Relaxed structures from a DFT study of these cases:
- an As vacancy with added NH near the interface of Al2O3 on As-terminated In0.5Ga0.5As(001)
- an As vacancy near the interface of Al2O3 on As-terminated In0.5Ga0.5As(001)

They can include metastable forms and reference structures, such as a clean host or a free molecule. Learned potentials proposed many of the starting structures, and made any amorphous part.

A periodic cell (Al58As55Ga24H5In24NO81, net moment 1 μB), relaxed in HSE06:
248
Lattice="11.849 0 0 0 11.7451 0 -0.5169 -0.4714 31.2563" pbc="T T T"
As 0.932 0.745 0.211
As 7.939 2.062 0.215
As 4.155 4.735 0.203
As 8.114 7.751 0.267
As 10.66 4.86 0.411
H 5.256 5.767 0.385
As 0.67 6.521 0.5
As 3.455 9.35 0.626
As 9.588 9.702 0.649
In 11.81 2.769 1.556
In 5.783 8.74 1.554
Ga 2.655 11.484 1.595
Ga 8.513 0.017 1.747
In 5.717 2.962 1.676
Ga 2.63 5.739 1.898
Ga 9.006 5.957 1.87
In 11.689 8.632 1.885
As 4.106 1.329 3.021
As 10.081 1.409 3.106
As 7.38 4.431 3.115
As 4.185 7.219 3.188
As 7.237 10.194 3.214
As 1.408 4.142 3.297
As 1.39 10.159 3.304
As 10.137 7.312 3.523
Ga 8.688 2.854 4.586
In 5.648 -0.056 4.654
Ga 2.837 2.753 4.688
In 5.713 5.745 4.697
Ga 2.801 8.667 4.686
In 11.582 11.649 4.672
In 11.716 5.669 4.786
Ga 8.644 8.781 4.779
As 1.394 1.334 6.148
As 7.308 1.394 6.095
As 4.161 4.243 6.178
As 10.017 4.262 6.177
As 1.44 7.216 6.184
As 7.269 7.261 6.18
As 4.119 10.183 6.165
As 10.032 10.22 6.217
Ga 8.656 -0.048 7.625
In 11.655 2.817 7.636
Ga 2.784 5.739 7.628
Ga 8.662 5.788 7.622
In 11.656 8.696 7.629
Ga 2.74 11.624 7.64
In 5.752 2.811 7.66
In 5.705 8.733 7.676
As 4.117 1.356 9.112
As 10.034 1.375 9.113
As 1.388 4.317 9.106
As 7.303 4.334 9.122
As 4.114 7.218 9.114
As 10.033 7.249 9.103
As 1.386 10.165 9.127
As 7.31 10.229 9.118
In 5.714 -0.078 10.616
In 11.637 -0.092 10.578
Ga 2.757 2.848 10.567
Ga 8.68 2.867 10.566
In 5.678 5.764 10.617
In 11.618 5.774 10.578
Ga 2.744 8.669 10.587
Ga 8.686 8.757 10.578
As 1.364 1.42 12.033
As 7.286 7.276 12.018
As 4.145 10.127 12.035
As 7.271 1.475 12.064
As 4.095 4.278 12.116
As 10.079 4.257 12.063
As 1.326 7.246 12.078
As 10.066 10.214 12.084
Ga 2.754 -0.101 13.385
Ga 8.654 5.761 13.397
Ga 8.713 0.051 13.464
Ga 2.645 5.725 13.531
In -0.193 2.822 13.633
In 5.737 8.707 13.59
In -0.191 8.765 13.616
In 5.709 2.873 13.677
As 3.991 7.216 14.936
As 9.956 7.192 14.893
As 7.408 10.308 14.892
As 4.038 1.27 14.971
As 7.302 4.502 15.041
As 1.423 10.369 14.988
As 10.062 1.387 15.129
As 1.344 4.291 15.196
Ga 8.782 8.829 16.34
In 5.681 -0.172 16.401
Ga 8.667 3.001 16.45
Ga 2.843 8.882 16.355
In 11.485 5.832 16.516
In 5.539 5.857 16.534
Ga 2.849 2.764 16.558
In -0.205 -0.128 16.741
As 0.736 7.992 17.543
As 6.6 8.039 17.541
H 8.441 0.399 17.724
As 4.734 3.722 17.736
As 7.319 1.427 17.762
As 4.728 9.629 17.919
As 10.627 9.453 17.987
As 9.976 4.509 18.239
H 3.275 1.407 18.394
N 2.386 1.916 18.436
H 1.056 7.678 18.988
Al 2.953 3.661 19.347
O 9.548 -0.255 19.736
O 1.429 4.539 19.731
Al -0.175 3.719 19.838
O 6.876 5.867 19.812
O -0.03 1.928 19.875
Al 6.904 7.801 19.933
Al 1.594 1.163 20.013
Al 8.626 5.685 19.971
Al 7.444 1.729 20.197
O 6.928 9.568 20.221
O 4.456 0.341 20.277
O 8.764 7.454 20.394
Al 10.392 1.026 20.462
O 9.123 2.314 20.501
Al 8.291 10.649 20.526
Al 5.566 10.773 20.54
O 3.831 5.015 20.558
O 6.064 2.748 20.741
Al 5.451 5.672 20.844
O 7.059 0.139 20.896
Al 4.499 1.889 20.928
O 2.745 2.432 20.914
O 1.156 -0.187 21.047
Al 2.186 5.719 21.001
O 5.433 7.452 21.065
O 2.653 7.432 21.355
O 0.408 6.323 21.543
O 11.16 3.805 21.574
O 8.758 4.931 21.594
Al 9.848 8.226 21.629
O -0.29 8.852 21.77
O 9.147 9.856 21.858
Al 9.348 3.292 21.999
Al 4.128 8.276 21.977
O 4.72 10.006 21.976
O 10.538 0.737 22.239
Al 0.684 10.382 22.23
Al 1.101 7.799 22.306
O 6.261 5.103 22.393
Al 6.207 3.314 22.484
O 1.991 4.718 22.512
O 7.809 2.511 22.625
O 4.471 2.624 22.602
Al 0.205 4.948 22.601
Al 2.713 3.141 22.724
Al 7.934 5.875 22.905
O 1.96 9.368 22.923
O 9.282 7.152 22.963
Al 9.765 10.82 23.197
Al 11.411 1.833 23.333
O 1.24 2.378 23.33
Al 4.811 10.937 23.552
O 10.101 2.985 23.663
O 4.102 7.692 23.688
O -0.386 10.719 23.737
O 5.917 0.703 23.763
O 8.496 -0.001 23.979
Al 7.491 1.46 24.014
O 1.234 7.298 24.029
O 3.557 0.48 24.092
O 7.095 7.027 24.219
O 6.182 3.113 24.339
O -0.389 5.151 24.29
O 6.145 9.959 24.337
Al 4.653 1.911 24.433
O 8.333 4.845 24.373
Al 2.578 8.552 24.501
O 9.074 9.42 24.497
O 3.219 3.257 24.623
Al 8.816 7.697 24.6
Al 5.39 7.152 24.755
O 3.773 9.936 24.812
Al 9.975 4.279 24.883
Al 7.724 10.425 24.921
O -0.059 1.375 25.015
Al 6.7 4.623 25.1
Al 1.528 2.355 25.208
O 5.117 5.445 25.239
Al -0.119 -0.325 25.348
Al 0.826 6.095 25.27
Al 3.036 -0.331 25.641
O 7.928 1.625 25.799
Al 3.597 4.581 25.786
O 2.471 5.867 25.904
O 9.584 6.958 25.935
O 1.364 10.707 25.897
Al 5.333 9.806 25.959
O 0.978 3.629 26.246
O 2.471 1.257 26.266
O 4.956 1.942 26.253
O 5.332 8.052 26.293
O 2.229 8.403 26.264
O 10.334 -0.014 26.449
O 9.87 3.433 26.428
Al 9.566 1.631 26.57
O 7.124 10.212 26.557
Al 6.578 2.316 26.728
O 6.835 4.081 26.745
O 4.427 11.064 26.846
O 0.31 6.684 26.867
Al 10.604 7.513 27.223
O 11.161 9.211 27.247
Al 1.15 9.52 27.303
O 3.518 3.828 27.433
Al 2.153 6.956 27.431
Al 3.509 2.007 27.514
Al 1.106 3.62 27.973
Al 5.211 7.582 28.028
Al 10.644 10.786 27.96
O 3.835 6.492 28.217
Al 7.705 9.988 28.224
O 9.4 1.898 28.34
Al 9.697 3.677 28.274
Al 6.763 4.814 28.347
O 6.918 2 28.396
O 6.592 6.549 28.428
O 8.409 8.434 28.366
O 0.482 11.09 28.353
O 1.869 2.097 28.603
O 1.803 8.42 28.615
Al 4.765 11.186 28.609
O 11.353 4.064 28.684
O 1.681 5.252 28.696
O 9.065 11.082 28.687
O 8.472 4.881 28.755
O 10.354 6.721 28.812
O 4.716 9.121 28.766
O 4.468 1.302 28.871
Al 3.613 4.862 28.953
O 6.562 11.144 28.971
Al 8.448 6.832 29.088
Al 8.014 0.777 29.168
O 5.427 4.06 29.205
O 2.994 11.01 29.162
Al 1.566 0.425 29.325
Al -0.088 5.689 29.352
Al 3.072 9.249 29.56
Al 5.685 2.315 29.663
H 9.479 9.452 30.476

A periodic cell (Al58As55Ga24H5In24NO81, charge -1), relaxed in HSE06:
248
Lattice="11.849 0 0 0 11.7451 0 -0.5169 -0.4714 31.2563" pbc="T T T"
As 0.943 0.742 0.209
As 7.949 2.072 0.211
As 4.152 4.731 0.197
As 8.119 7.747 0.268
As 10.646 4.827 0.408
H 5.25 5.763 0.405
As 0.653 6.493 0.497
As 3.453 9.334 0.615
As 9.591 9.698 0.654
In 11.803 2.747 1.567
In 5.777 8.725 1.558
Ga 2.651 11.462 1.598
Ga 8.51 0.008 1.747
In 5.715 2.944 1.667
Ga 2.62 5.716 1.897
Ga 9.001 5.934 1.868
In 11.684 8.604 1.889
As 4.106 1.306 3.02
As 10.078 1.384 3.12
As 7.372 4.408 3.12
As 4.176 7.195 3.192
As 7.236 10.175 3.217
As 1.404 4.119 3.304
As 1.384 10.133 3.308
As 10.13 7.284 3.526
Ga 8.678 2.827 4.598
Ga 2.831 2.722 4.694
In 5.701 5.716 4.706
Ga 2.793 8.637 4.696
In 11.575 11.613 4.687
In 5.641 11.66 4.66
In 11.706 5.639 4.796
Ga 8.635 8.748 4.787
As 7.301 1.359 6.106
As 1.394 1.297 6.158
As 4.156 4.205 6.188
As 10.011 4.227 6.188
As 1.432 7.181 6.194
As 7.263 7.225 6.192
As 4.115 10.149 6.172
As 10.024 10.178 6.229
Ga 8.645 -0.093 7.641
Ga 2.772 5.697 7.641
Ga 8.653 5.747 7.642
In 5.743 2.767 7.68
In 11.647 2.775 7.65
In 11.644 8.649 7.652
In 5.695 8.695 7.691
Ga 2.739 11.584 7.66
As 4.122 1.303 9.139
As 10.029 1.324 9.119
As 1.382 4.268 9.12
As 7.299 4.283 9.14
As 4.105 7.172 9.12
As 10.025 7.198 9.128
As 1.377 10.123 9.137
As 7.298 10.186 9.137
In 11.626 -0.143 10.601
Ga 2.748 2.792 10.59
Ga 8.675 2.803 10.588
In 5.664 5.713 10.63
In 11.606 5.71 10.61
Ga 2.733 8.619 10.601
Ga 8.672 8.71 10.605
In 5.718 -0.127 10.67
As 7.271 7.218 12.03
As 1.351 1.364 12.054
As 7.3 1.412 12.114
As 4.093 4.218 12.126
As 10.081 4.168 12.088
As 1.317 7.195 12.085
As 4.123 10.073 12.057
As 10.053 10.168 12.104
Ga 2.72 -0.169 13.425
Ga 8.636 5.674 13.395
Ga 2.633 5.665 13.537
Ga 8.753 0.006 13.557
In 5.718 8.649 13.61
In -0.207 8.71 13.627
In -0.209 2.725 13.698
In 5.708 2.814 13.703
As 3.976 7.144 14.943
As 9.934 7.113 14.858
As 7.385 10.251 14.907
As 4.024 1.218 14.977
As 1.358 10.317 15.019
As 7.303 4.434 15.064
As 1.347 4.233 15.199
As 10.142 1.261 15.272
Ga 8.726 8.712 16.32
Ga 2.805 8.823 16.337
In 5.648 -0.23 16.42
Ga 8.687 2.929 16.48
In 11.463 5.768 16.496
Ga 2.869 2.727 16.579
In 5.514 5.785 16.564
In -0.103 11.457 17.018
As 0.685 7.915 17.543
As 6.545 7.988 17.538
H 8.4 0.334 17.739
As 7.29 1.374 17.775
As 4.727 3.68 17.781
As 4.662 9.567 17.904
As 10.506 9.285 17.967
As 9.955 4.504 18.251
N 2.336 1.942 18.414
H 3.222 1.426 18.485
H 0.994 7.566 18.981
Al 1.093 0.736 19.256
Al 2.899 3.616 19.378
O 9.544 -0.238 19.716
O -0.146 1.949 19.74
O 1.419 4.581 19.73
Al -0.157 3.721 19.834
O 6.879 5.892 19.83
Al 6.905 7.831 19.931
Al 8.624 5.703 19.973
O 4.563 0.399 20.243
Al 7.433 1.738 20.204
O 6.927 9.614 20.178
O 8.743 7.476 20.407
Al 10.36 1.049 20.459
O 9.094 2.337 20.514
O 3.855 5.163 20.528
Al 8.306 10.666 20.513
Al 5.613 10.828 20.588
O 0.914 -0.285 20.75
O 6.103 2.795 20.758
Al 4.525 1.941 20.917
O 2.928 2.668 20.913
Al 5.462 5.728 20.867
O 7.108 0.158 20.97
Al 2.215 5.772 20.98
O 5.47 7.51 21.101
O 2.645 7.501 21.342
O 0.417 6.335 21.547
O 11.206 3.769 21.589
O 8.792 4.951 21.598
Al 9.831 8.246 21.628
O -0.315 8.839 21.737
O 9.143 9.884 21.86
Al 9.358 3.303 22.01
Al 4.128 8.326 21.965
O 4.729 10.059 21.985
Al 0.632 10.393 22.092
O 10.534 0.797 22.235
Al 1.093 7.83 22.287
O 6.285 5.134 22.415
Al 6.237 3.341 22.504
O 2.055 4.806 22.528
Al 0.262 4.946 22.594
O 7.831 2.542 22.668
O 4.547 2.61 22.656
Al 2.783 3.213 22.656
Al 7.957 5.891 22.903
O 1.931 9.443 22.872
O 9.266 7.186 22.972
Al 9.767 10.88 23.173
Al -0.382 1.916 23.264
O 1.292 2.475 23.283
Al 4.821 10.978 23.565
O 10.13 3.019 23.672
O 4.09 7.746 23.68
O -0.388 10.735 23.678
O 5.947 0.711 23.851
O 8.509 0.029 23.996
Al 7.512 1.494 24.047
O 1.228 7.375 24.024
O 3.569 0.524 24.096
O -0.356 5.188 24.282
O 7.09 7.019 24.264
O 6.143 9.953 24.33
Al 4.673 1.951 24.445
O 6.221 3.155 24.385
O 8.369 4.881 24.377
Al 2.559 8.628 24.47
O 9.067 9.439 24.508
O 3.248 3.296 24.629
Al 8.809 7.719 24.614
Al 5.372 7.194 24.751
O 3.771 9.982 24.806
O 0.018 1.398 24.927
Al 10.008 4.314 24.878
Al 7.718 10.447 24.905
Al 6.718 4.706 25.092
Al 1.574 2.398 25.166
O 5.109 5.488 25.24
Al -0.095 -0.286 25.274
Al 0.838 6.159 25.251
Al 3.04 -0.286 25.636
O 7.954 1.664 25.822
Al 3.601 4.619 25.781
O 2.472 5.906 25.899
O 9.592 6.989 25.948
O 1.367 10.741 25.872
Al 5.332 9.838 25.955
O 0.995 3.639 26.238
O 2.235 8.448 26.246
O 2.484 1.295 26.269
O 4.969 1.984 26.272
O 5.322 8.088 26.296
O 10.391 0.059 26.422
O 9.896 3.476 26.431
O 7.12 10.245 26.548
Al 9.587 1.679 26.572
Al 6.594 2.389 26.707
O 6.852 4.154 26.743
O 4.426 11.092 26.848
O 0.323 6.727 26.862
Al 10.619 7.555 27.221
O 11.171 9.254 27.236
Al 1.159 9.562 27.283
O 3.522 3.868 27.437
Al 2.169 7.004 27.411
Al 3.524 2.046 27.509
Al 10.67 10.842 27.925
Al 1.123 3.646 27.961
Al 5.221 7.622 28.029
O 3.842 6.534 28.218
Al 7.72 10.031 28.205
O 9.418 1.942 28.344
Al 9.712 3.722 28.272
Al 6.776 4.862 28.348
O 0.507 11.124 28.345
O 6.934 2.063 28.386
O 6.604 6.596 28.433
O 8.42 8.478 28.376
O 1.883 2.13 28.613
O 1.818 8.464 28.6
O 9.083 11.131 28.647
Al 4.78 11.228 28.606
O 11.37 4.102 28.679
O 1.694 5.285 28.694
O 8.487 4.928 28.756
O 10.374 6.764 28.814
O 4.734 9.16 28.774
O 4.482 1.341 28.874
Al 3.617 4.901 28.948
O 6.581 11.192 28.957
Al 8.026 0.824 29.141
Al 8.462 6.872 29.084
O 5.439 4.108 29.209
O 3.017 11.048 29.182
Al 1.584 0.457 29.323
Al -0.061 5.727 29.332
Al 3.085 9.284 29.555
Al 5.699 2.36 29.651
H 9.479 9.456 30.481
